HSE06 gives the neutral Ag_{Au} defect (5-fold site) in La2Au3AgAl4 in P-4m2, #115 (cell size N_atoms = 30) a DOS near E_F (about ±0.4 eV) of 0.438 states/eV per atom.
r²SCAN-L predicts that Cd substituting for Ag (site 2 of 5) in Pd4Ag5Sn3 in P3m1 (1 in 20) has a DOS near E_F (about ±0.4 eV) of 0.376 states/eV per atom.
HSE06 predicts that the neutral Va_{Zn} defect in Pt9Pd2Zn in P4/mmm, #123 (48-atom supercell, referenced to the pure elements) (remark: doubtful: it includes the strain energy of another functional's geometry) has a defect formation enthalpy ΔH_f of 2.60 eV.
PBEsol gives Sn substituting for In (next to 1 In and 3 S) in In3GaSeS3 in Pm (1 in 12) (remark: doubtful: it relaxed to a cell whose proportions differ from the given one's by over 8%) a substitutional energy of 0.75 eV.
vdW-DF2 predicts that Tl2ZnSiTe4 in I-42m, #121 has a hole effective mass m_h* harmonically averaged over directions of 0.594 m0.
optB88-vdW predicts that a 2D sheet of LiH2N in C2/c, #15 (2-layer) has a m_e* of 0.58 m0.
optB88-vdW predicts that Cd5S3Se2 in Cm, #8 has a theoretical smallest valence-to-conduction band gap at the same k-point of 0.848 eV.
r2SCAN gives Lu3ScH4O4Se4 in Cm, #8 (remark: doubtful) a hole effective mass m_h* harmonically averaged over directions of 0.740 m0.
r²SCAN+SOC gives TaReSi in P31m, #157 a DOS near E_F (about ±0.4 eV) of 0.529 states/eV per atom.
r2SCAN gives the (010) facet of BaHfSe3 in Cmcm, #63 (film 10.7 angstroms in thickness) an electron affinity of 3.85 eV.
r2SCAN gives Te substituting for Sb in BaCuSb in P63/mmc (1 in 8) a lattice parameter a of 4.584 Å, a lattice constant c of 9.629 Å, an average of the 3 shortest interatomic distances from the doping site of 2.753 Å and a relative variation of the volume per atom of 0.027 %.
PET-MAD-S 1.6 (machine-learned potential) predicts that Ti substituting for Nb in Nb3Rh in Pm-3n (1 in 24) has a substitutional energy of -0.25 eV.